Crystal	Space group	System	Theory	Remark	Result
monoclinic HfO2	P21/c	N on O's site next to interstitial H, on the O site with 3 Hf neighbours at a mean 2.08 Å, net spin 1 μB at charge +3 and 0 μB at charge +2, in a metastable form at charge +3	r²SCAN	it has rearranged away from the named sites; one charge is never the lowest (negative U); the pair isn't bound at some charges; one charge would lose its carrier to a band; such barriers missed their lab check, and real ones can be far lower	classical thermal barrier for electron capture from the 1D configuration-coordinate model, starting charge state +3 2.40 eV
the gas-phase dissociative ionization e⁻ + Mo(CO)2(PMe3) → Mo(CO)(PMe3) + CO⁺ + 2 e⁻	-	-	B2GP-PLYP-D3(BJ)//ωB97X-D3(BJ)	not checked against measurements; spin-contaminated	thermochemical threshold Eth(0 K) 16.96 eV
gaseous SnH2(OMe)	-	name: dihydrido(methoxo)tin	binary-encounter-Bethe (BEB) theory on Hartree-Fock orbitals with an ωB97M-V threshold	not checked against measurements	70 eV total electron ionisation (EI) cross-section 8.97 Å²; 100 eV total electron ionisation (EI) cross-section 8.62 Å²; 200 eV total electron ionisation (EI) cross-section 6.74 Å²; 500 eV total electron ionisation (EI) cross-section 3.91 Å²; 1000 eV total electron ionisation (EI) cross-section 2.36 Å²
WSi₂	I4/mmm	vacancy-mediated Li diffusion, replacing silicon, paired with a vacancy on the Si sublattice, rich limits from elemental solids or vacancy formation energy falling to zero, secondary compounds ignored	optB86b-vdW on r2SCAN geometries	the same calculation in r2SCAN missed its lab check; may not be converged with the cell's size; diffusion in real samples may be far faster	activation energy of diffusion with equilibrium vacancies, W-rich 2.27 eV; activation energy of diffusion with equilibrium vacancies, Si-rich 2.73 eV
reaction P2* → 2 P* on Ni-terminated δ-Ni2Si(100) (axes b < a < c)	-	-	harmonic transition-state theory on RPBE//rev-vdW-DF2	the surface itself rearranges; the saddle has no imaginary mode on a rigid slab; the barrier may be too low, as DFT didn't follow the whole path	log10 of the site-normalized backward rate constant in s⁻¹ at unit coverages, 300 °C 4.3
ZnCl_ads → Zn_ads + Cl_ads on the (110) surface of molybdenum	-	-	harmonic transition-state theory on RPBE//rev-vdW-DF2	-	200 °C forward rate constant, log10(k/s⁻¹) 12.1; 300 °C forward rate constant, log10(k/s⁻¹) 12.2; 400 °C forward rate constant, log10(k/s⁻¹) 12.3; log10 of the site-normalized backward rate constant in s⁻¹ at unit coverages, 300 °C 8.2
short-circuited W(110)/Hf₀.₅Zr₀.₅O₂(001)/W(110) capacitor with a polar Pca2_1 film	-	8 cation planes thick, ordered alloy, at -2% biaxial strain, bcc W strained to fit the film, abrupt single-domain model, polarization counted from cubic fluorite, planes counted from the interface that the polarization points away from	r2SCAN+rVV10	not checked against measurements	layer-projected DOS at the Fermi energy, cation layer 7 0.0068 per eV per cation; layer-projected DOS at the Fermi energy, cation layer 8 0.20 per eV per cation
Ru(0001) + adatom	-	reaction RuCl2* + PMe3(g) → RuCl2(PMe3)* at the added Ru atom (originally bonded to 3 Ru), periodic surface cell, 1.57 nm² in area	r2SCAN+rVV10	not checked against measurements; a state may be metastable; its electronic state is in doubt	ligand-uptake reaction energy -1.86 eV
amorphous indium-gallium oxide (1:5 In:Ga)	-	O atom (bonded to 1 In and 2 Ga; 2.27 Å from the defect) at an O vacancy holding one H (charge +1; as H on metal; the missing O was bonded to 3 Ga; nearest metals Ga at 2.0 Å, Ga at 2.2 Å, Ga at 2.7 Å, Ga at 3.0 Å and Ga at 3.3 Å)	r²SCAN	such values missed their lab check; a learned potential made the glass; includes a lasting rearrangement of the glass	C_Q(¹⁷O) 6.04 MHz; electric-field-gradient (EFG) asymmetry η 0.53
1,3-dimethylimidazol-2-ylidene adsorbed on TiN(111), with a full layer of O in the places of the next N, and H on one O in three	-	coverage 1.08 per nm², intact	r2SCAN+rVV10	not checked against measurements; the search probably missed a loosely bound state; an idealized termination; at best metastable, as a reacted form is lower in r2SCAN+rVV10; a bond of the surface opens	binding energy to the surface (negative if bound) 1.15 eV
O vacancy near the amorphous HfO₂/amorphous In₂O₃ interface	-	z = 6.5 Å into a-In₂O₃ (z = 0 at interface 2), bonding neighbors: 4 In	r²SCAN	one site in one model; one charge is only metastable; the glass itself may hold the carrier; not converged with the cell's size; the same calculation in HSE06 missed its lab check	(+1/0) charge transition level above the VBM of amorphous In₂O₃ 1.22 eV
vapor-phase conversion of PtCl₂(CO) and N₂O to PtOCl₂(CO) and N₂ via oxygen transfer	-	-	transition-state theory with Eckart tunneling on CCSD(T)//ωB97X-D3(BJ)	the same calculation in ωB97M-V missed its lab check on rates; needs a change of spin, so may be far slower; strong spin-orbit coupling is left out; its basis overbinds saddles with such heavy atoms, so the barrier is probably too low	base-10 logarithm of the bimolecular rate constant in cm³ molecule⁻¹ s⁻¹ for the singlet path at 100 °C in the high-pressure limit -25.2; base-10 logarithm of the bimolecular rate constant in cm³ molecule⁻¹ s⁻¹ for the singlet path at 200 °C in the high-pressure limit -22.6; base-10 logarithm of the bimolecular rate constant in cm³ molecule⁻¹ s⁻¹ for the singlet path at 300 °C in the high-pressure limit -20.8; base-10 logarithm of the bimolecular rate constant in cm³ molecule⁻¹ s⁻¹ for the singlet path at 400 °C in the high-pressure limit -19.6
reaction Si2H6* → SiH3SiH2* + H* on Si-terminated CoSi2(111) precovered with 5.4 SiCl per nm²	-	slab area 1.12 × 10⁻¹⁴ cm² per cell	optB88-vdW//rev-vdW-DF2	the same calculation in rev-vdW-DF2 missed its lab check on clean surfaces' barriers	transition-state energy relative to the adsorbed reactant 0.79 eV; Ea,rev (from separately adsorbed products) 1.21 eV; TS energy vs. gas-phase reactant 0.16 eV
the gas-phase dissociation WOCl4(SMe2)⁺ (in loosely held pieces) → WOCl4⁺ + Me2S	-	-	ωB97M-V//ωB97X-D3(BJ)	not checked against measurements; DFT may falsely share the charge between the ion's pieces	dissociation energy at 0 K 2.31 eV
gas-phase dissociative ionization e⁻ + Al(NEt2)3 → Al(NEt2)2 + NEt2⁺ (rearranged) + 2 e⁻	-	-	B2GP-PLYP-D3(BJ)//ωB97X-D3(BJ)	not checked against measurements	thermochemical threshold Eth(0 K) 9.04 eV
gas-phase dissociative ionization e⁻ + Si(OMe)3(OAc) → Si(OMe)2(OAc)⁺ + OCH3 + 2 e⁻	-	-	ωB97M-V//ωB97X-D3(BJ)	not checked against measurements	thermochemical threshold Eth(0 K) 10.43 eV
di-sec-butylamine adsorbed on hydroxylated α-Al2O3(0001), with 15.3 bridging OH per nm²	-	coverage 0.73 × 10¹⁴ cm⁻², molecular state	r2SCAN+rVV10	-	deformation energy of the substrate 0.07 eV; deformation energy of the adsorbate 0.11 eV; interaction energy of the deformed adsorbate and surface -1.10 eV; non-local dispersion part of the adsorption energy -0.57 eV
polar o-phase (Pca21) ZrO₂ (001) film with 6 layers of metal ions and vacuum on both sides	-	polar axis: c, biaxial strain: +3%, adsorbates per 28 Å² cell: 1 OH⁻ (positive face) + 1 H⁺ (negative face)	r2SCAN on r2SCAN+rVV10 geometries	not checked against measurements; includes the effect of the field from its faces' net charge	excess energy per surface area (mean of both faces, relative to the equally strained crystal and free H2O at 0 K) 1.203 J/m²; energy relative to the bulk monoclinic (P21/c) phase without strain and free H2O at 0 K 467.1 meV per cation
GaAs (F-43m) with Zn replacing 1.56% of the Ga atoms (3.4×10²⁰ cm⁻³)	-	neutral dopants arranged periodically, fixed undoped r2SCAN cell, without spin-orbit interaction	r²SCAN	the same calculation in HSE06 missed its lab check	upward shift of the absorption onset energy 0.265 eV; hole optical effective mass 0.403 m_e; bare free-carrier plasmon energy 1.08 eV
H₂PO₄⁻-assisted Si–O hydrolysis step in the aqueous etching of SiO₂ (modeled by the Si(OSiH₃)₂(OH)-OSiH₃ cluster)	-	extra explicit waters: 3, etchant: 1 M, mechanism: associative	ωB97M-V/SMD//B3LYP-D4	this method missed its lab check; in ωB97M-V/SMD it lies below a neighboring minimum, so is no barrier from that side	Gibbs energy ΔG of transition state 3 (hydrogen transfer step) with respect to infinitely separated reactants at 25 °C 55.2 kJ/mol; ΔG(TS4) vs. separated reactants (Si–O cleavage, 25 °C) 56.0 kJ/mol
O at the coincidence interface of Ru(0001) with β-Si3N4(0001)	-	one solute atom per 1.58 nm², matched at 25:3 surface cells, rotated by 30°, Si3N4 strained by 2.6% and 2.6%	r²SCAN	not checked against measurements; an idealized interface, with no sites tried inside the Si3N4	surface segregation energy of an interstitial solute from bulk Ru onto the Ru fracture surface (< 0 when bound) -4.29 eV
A-type La₂O₃	-	substitutional Al impurity at the La site, charge 0, atom: O with 5 La at 2.40 to 2.84 Å, 3.6 Å from the defect	PBEsol ΔSCF on r2SCAN geometries	such values missed their lab check	O 1s binding energy shift with respect to the corresponding site in the pristine bulk -0.25 eV; O 1s BE shift referenced to the mean over O sites in the pristine host -0.50 eV
gas-phase dissociative ionization e⁻ + Zn(OH)(hfac) → Zn(OH) + hfac⁺ (rearranged) + 2 e⁻	-	hfac: hexafluoroacetylacetonato	PBE0-D3(BJ)//ωB97X-D3(BJ)	not checked against measurements	thermochemical threshold Eth(0 K) 14.23 eV
gas-phase DEA reaction CHFBr + e⁻ → CFBr + H⁻	-	-	r2SCAN-D4//ωB97X-D3(BJ)	not checked against measurements	thermochemical threshold Eth(0 K) 2.71 eV